{"compound": "bixbyite In2O3", "space_group": "Ia-3", "system": "Na on In's site, charge -1, spin 1/2, on the In site with 6 O at a mean 2.18 Å, about C1 symmetry, nucleus: In with 6 O at 2.13 to 2.25 Å, 2.22 Å from the atom with the most spin", "method": "r²SCAN on HSE06 geometries", "remark": "this charge is never the stable one", "quadrupole coupling eQVzz/h of ¹¹⁵In [MHz]": 167, "net spin on the atom (in its Voronoi cell) [electrons]": -0.007}
{"compound": "IGZO", "space_group": "P2/m, monoclinic", "system": "Os replacing Ga (OsGa), Ga and Zn ordered in rows, charge +2, spin 1/2, about Cs symmetry, nucleus: In with 6 O at 2.13 to 2.26 Å, 3.68 Å from the atom with the most spin, mean of 2 alike", "method": "r²SCAN on HSE06 geometries", "remark": "the sign means little, as η is near 1", "quadrupole coupling eQVzz/h of ¹¹⁵In [MHz]": 149}